Computed values

Co2GaTi2 (P4/mbm, #127)
functional: r2SCAN
volume: 13.5 Å³/atom

AlRhF6 (R-3)
functional: r2SCAN
volume: 11.1 Å³/atom